DFT results

compound & symmetry & theory & result \\
\hline
CsO$_4$SbTi & P2$_1$/m, #11 & r²SCAN+rVV10 & field gradient Vzz (Cs) -8.50 ×10²¹ V/m²; field gradient's asymmetry (Cs) 0.82; quadrupole coupling size (Cs) 0.705 MHz; highest NQR line (Cs) 0.140 MHz; field gradient Vzz (Ti) 1.31 ×10²¹ V/m²; field gradient's asymmetry (Ti) 0.38 \\
AuPd$_2$Sr$_3$ & Cmmm, #65 & DFT (r2SCAN) & field gradient Vzz (Pd) 0.71 ×10²¹ V/m²; field gradient's asymmetry (Pd) 0.37; quadrupole coupling size (Pd) 11.3 MHz; highest NQR line (Pd) 3.31 MHz \\
FO$_2$SeTl & P2$_1$/m, #11 & r²SCAN+rVV10 & field gradient Vzz (Tl) -2.71 ×10²¹ V/m²; field gradient's asymmetry (Tl) 0.36; field gradient Vzz (Se) -39.5 ×10²¹ V/m²; field gradient's asymmetry (Se) 0.82; field gradient Vzz (O) 12.3 ×10²¹ V/m²; field gradient's asymmetry (O) 0.44 \\
PSe$_5$Y$_6$ & C2/m, #12 & DFT (r2SCAN) & field gradient Vzz (P) -0.07 ×10²¹ V/m²; field gradient's asymmetry (P) 0.71 \\
AsC$_2$InZr$_4$ & P$\bar{6}$m2, #187 & DFT (r2SCAN) & field gradient Vzz (In) -26.9 ×10²¹ V/m²; field gradient's asymmetry (In) 0.00; quadrupole coupling size (In) 503 MHz; highest NQR line (In) 83.8 MHz; field gradient Vzz (C) 0.17 ×10²¹ V/m²; field gradient's asymmetry (C) 0.00 \\
As$_2$LiMnNa$_2$ & Ibam, #72 & DFT (r2SCAN) & field gradient Vzz (As) -4.09 ×10²¹ V/m²; field gradient's asymmetry (As) 0.66; quadrupole coupling size (As) 30.8 MHz; highest NQR line (As) 16.5 MHz \\
Cu$_3$Te$_3$Y & R$\bar{3}$, #148 & DFT (r2SCAN) & field gradient Vzz (Te) 5.34 ×10²¹ V/m²; field gradient's asymmetry (Te) 0.59 \\
Ge$_2$LaRh$_3$ & Imma, #74 & DFT (r2SCAN) & field gradient Vzz (La) 14.5 ×10²¹ V/m²; field gradient's asymmetry (La) 0.24; quadrupole coupling size (La) 72.0 MHz; highest NQR line (La) 15.3 MHz; field gradient Vzz (Ge) -7.90 ×10²¹ V/m²; field gradient's asymmetry (Ge) 0.89 \\
Ba$_2$Bi$_3$Pd$_4$Sn & P$\bar{4}$m2, #115 & r²SCAN+rVV10 & field gradient Vzz (Ba) -1.65 ×10²¹ V/m²; field gradient's asymmetry (Ba) 0.36; quadrupole coupling size (Ba) 9.39 MHz; highest NQR line (Ba) 4.79 MHz; field gradient Vzz (Sn) -15.6 ×10²¹ V/m²; field gradient's asymmetry (Sn) 0.00 \\
Y2RhB6 & Pbam & DFT (r2SCAN) & field gradient Vzz (Rh) -3.21 ×10²¹ V/m²; field gradient's asymmetry (Rh) 0.29 \\
Ni$_2$S & C2/c, #15 & DFT (r2SCAN) & field gradient Vzz (Ni) -3.84 ×10²¹ V/m²; field gradient's asymmetry (Ni) 0.92; quadrupole coupling size (Ni) 15.1 MHz; highest NQR line (Ni) 8.53 MHz; field gradient Vzz (S) 1.15 ×10²¹ V/m²; field gradient's asymmetry (S) 0.66 \\
Cs6GaAs3 & P21/m & r²SCAN+rVV10 & field gradient Vzz (Ga) 13.8 ×10²¹ V/m²; field gradient's asymmetry (Ga) 0.12; quadrupole coupling size (Ga) 57.1 MHz; highest NQR line (Ga) 28.6 MHz \\
Au$_6$CuMg$_3$ & P2$_1$/m, #11 & DFT (r2SCAN) & field gradient Vzz (Cu) 1.53 ×10²¹ V/m²; field gradient's asymmetry (Cu) 0.57; quadrupole coupling size (Cu) 8.15 MHz; highest NQR line (Cu) 4.29 MHz \\
MnRb$_2$S$_3$ & Cmce, #64 & r²SCAN+rVV10 & field gradient Vzz (Mn) 2.56 ×10²¹ V/m²; field gradient's asymmetry (Mn) 0.70; quadrupole coupling size (Mn) 20.5 MHz; highest NQR line (Mn) 5.69 MHz \\
CrO$_6$PoSc & P$\bar{3}$1c, #163 & DFT (r2SCAN) & field gradient Vzz (Sc) 0.38 ×10²¹ V/m²; field gradient's asymmetry (Sc) 0.77; quadrupole coupling size (Sc) 2.03 MHz; highest NQR line (Sc) 0.407 MHz; field gradient Vzz (Cr) -0.65 ×10²¹ V/m²; field gradient's asymmetry (Cr) 0.16 \\
Ca$_2$Co$_2$B$_2$P$_4$O$_{16}$(OH)$_2$·4H$_2$O & P$\bar{1}$, #2 & r²SCAN+U & field gradient Vzz (Ca) -2.14 ×10²¹ V/m²; field gradient's asymmetry (Ca) 0.18; quadrupole coupling size (Ca) 2.12 MHz; highest NQR line (Ca) 0.452 MHz; field gradient Vzz (Co) -8.64 ×10²¹ V/m²; field gradient's asymmetry (Co) 0.83 \\
Ac$_2$CN$_2$Se$_2$ & C2/m, #12 & DFT (r2SCAN) & field gradient Vzz (Ac) 9.70 ×10²¹ V/m²; field gradient's asymmetry (Ac) 0.72; field gradient Vzz (C) -4.26 ×10²¹ V/m²; field gradient's asymmetry (C) 0.04; field gradient Vzz (N) 1.27 ×10²¹ V/m²; field gradient's asymmetry (N) 0.27 \\
Ag2Au3In2 & C2/m & DFT (r2SCAN) & field gradient Vzz (Ag) 4.27 ×10²¹ V/m²; field gradient's asymmetry (Ag) 0.47; field gradient Vzz (In) -8.46 ×10²¹ V/m²; field gradient's asymmetry (In) 0.34; quadrupole coupling size (In) 158 MHz; highest NQR line (In) 26.1 MHz \\
FeRh$_3$Ru & P2$_1$/m, #11 & DFT (r2SCAN) & field gradient Vzz (Fe) 0.80 ×10²¹ V/m²; field gradient's asymmetry (Fe) 0.60; field gradient Vzz (Ru) 0.63 ×10²¹ V/m²; field gradient's asymmetry (Ru) 0.41; quadrupole coupling size (Ru) 7.03 MHz; highest NQR line (Ru) 2.04 MHz \\
C$_2$Sn$_2$TaTi$_3$ & P3m1, #156 & DFT (r2SCAN) & field gradient Vzz (Ta) 7.17 ×10²¹ V/m²; field gradient's asymmetry (Ta) 0.00; quadrupole coupling size (Ta) 550 MHz; highest NQR line (Ta) 118 MHz \\
F$_4$FeSn & P$\bar{1}$, #2 & r²SCAN+U & field gradient Vzz (Sn) -18.9 ×10²¹ V/m²; field gradient's asymmetry (Sn) 0.28 \\
Ca3Ir2Cu2Si4 & Immm & DFT (r2SCAN) & field gradient Vzz (Cu) 7.18 ×10²¹ V/m²; field gradient's asymmetry (Cu) 0.14; quadrupole coupling size (Cu) 38.2 MHz; highest NQR line (Cu) 19.2 MHz \\
Ag$_3$F$_8$In & P1, #1 & DFT (r2SCAN) & field gradient Vzz (In) -9.75 ×10²¹ V/m²; field gradient's asymmetry (In) 0.10; quadrupole coupling size (In) 182 MHz; highest NQR line (In) 30.3 MHz \\
Ba$_8$BrSb$_5$ & I$\bar{4}$, #82 & r²SCAN+rVV10 & field gradient Vzz (Br) 0.88 ×10²¹ V/m²; field gradient's asymmetry (Br) 0.00; quadrupole coupling size (Br) 6.61 MHz; highest NQR line (Br) 3.30 MHz \\
Sc$_3$Se$_6$Y$_2$ & C2/m, #12 & DFT (r2SCAN) & field gradient Vzz (Y) 0.42 ×10²¹ V/m²; field gradient's asymmetry (Y) 0.07 \\
BiGaO$_5$Sr & C2/c, #15 & DFT (r2SCAN) & field gradient Vzz (Sr) 13.0 ×10²¹ V/m²; field gradient's asymmetry (Sr) 0.26; quadrupole coupling size (Sr) 96.0 MHz; highest NQR line (Sr) 15.9 MHz; field gradient Vzz (Bi) -7.25 ×10²¹ V/m²; field gradient's asymmetry (Bi) 0.91 \\
MoNb$_3$W & C2/m, #12 & DFT (r2SCAN) & field gradient Vzz (W) -5.03 ×10²¹ V/m²; field gradient's asymmetry (W) 0.55 \\
GeRhSc & P$\bar{6}$2m, #189 & DFT (r2SCAN) & field gradient Vzz (Sc) -0.38 ×10²¹ V/m²; field gradient's asymmetry (Sc) 0.49; quadrupole coupling size (Sc) 2.03 MHz; highest NQR line (Sc) 0.424 MHz; field gradient Vzz (Rh) 1.97 ×10²¹ V/m²; field gradient's asymmetry (Rh) 0.79 \\
Ba$_3$Pd$_3$Sn & Cmcm, #63 & DFT (r2SCAN) & field gradient Vzz (Sn) -7.28 ×10²¹ V/m²; field gradient's asymmetry (Sn) 0.52 \\
IrO$_9$Sc$_2$Sr$_3$ & P$\bar{3}$m1, #164 & DFT (r2SCAN) & field gradient Vzz (Sc) 0.15 ×10²¹ V/m²; field gradient's asymmetry (Sc) 0.03; quadrupole coupling size (Sc) 0.798 MHz; highest NQR line (Sc) 0.171 MHz \\
Bi$_3$MgO$_8$Zn$_2$ & P$\bar{1}$, #2 & DFT (r2SCAN) & field gradient Vzz (Mg) 2.23 ×10²¹ V/m²; field gradient's asymmetry (Mg) 0.42; quadrupole coupling size (Mg) 10.7 MHz; highest NQR line (Mg) 3.11 MHz; field gradient Vzz (Zn) -7.42 ×10²¹ V/m²; field gradient's asymmetry (Zn) 0.70 \\
Cl$_6$Cu$_2$HgK$_2$ & C2/m, #12 & r²SCAN+rVV10 & field gradient Vzz (K) -0.75 ×10²¹ V/m²; field gradient's asymmetry (K) 0.40; quadrupole coupling size (K) 1.10 MHz; highest NQR line (K) 0.564 MHz; field gradient Vzz (Cu) 11.0 ×10²¹ V/m²; field gradient's asymmetry (Cu) 0.06 \\